DFT results

r²SCAN+D3(BJ) predicts that magnesium bromide [Fm3̄m, #225] has a volume of 25.8 Å³/atom. PET-OMat-S (machine-learned potential) gives Li14P2N6O3 [P-3] (-2.4% biaxial strain in the (0001) plane) a volume of 8.7 Å³/atom. PET-OMAD-S (machine-learned potential) predicts that WC-type ruthenium monoboride has a volume of 9.9 Å³/atom. GGA-PBEsol gives Sn₃SeTe₂ [I4/mmm, #139] (pressure: 3 GPa) a volume of 28.0 Å³/atom.